Simulation summary

## self-trapped holes (a peroxide at charge +2) in amorphous In-Ga-Zn oxide (In:Ga:Zn = 5:1:3), on atoms within a few Å of an O site at the top of the valence band, originally bonded to Zn at 1.90 Å, Zn at 1.94 Å, Zn at 1.95 Å, In at 2.64 Å, Fermi level at the conduction band minimum, against the perfect film
HISS results
remark: a learned potential made the glass; not checked against measurements, and a related check on crystals missed; one site in one model
formation energy (charge +2): 3.09 eV

## CF2O* → CFO* + F* on Cu(111)
RPBE//rev-vdW-DF2 results
activation barrier from the adsorbed reactant: 1.07 eV
energy of the transition state relative to the gas-phase reactant: 1.17 eV

## ZrCl4 adsorbed on bare Ni(111), coverage 1.20 per nm², intact
r²SCAN+rVV10 results
deformation energy of the surface: 0.38 eV
deformation energy of the adsorbate: 2.71 eV
interaction energy of the deformed adsorbate and surface: -5.67 eV
nonlocal dispersion term of the adsorption energy: -0.82 eV
zero-point energy change on adsorption: 0.00 eV
highest harmonic wavenumber of the adsorbate: 319 cm-1

## an isolated pair of neutral Tc and Pd atoms, lowest electronic state found, classical scattering by the repulsive part of the potential, by centre-of-mass energy
scalar-relativistic CCSD(T) results
remark: not checked against measurements; less sure, as one determinant describes the pair poorly
momentum-transfer cross section (at 100 eV): 4.59 Å²
momentum-transfer cross section (at 300 eV): 3.05 Å²
momentum-transfer cross section (at 1000 eV): 1.80 Å²
momentum-transfer cross section (at 3000 eV): 0.982 Å²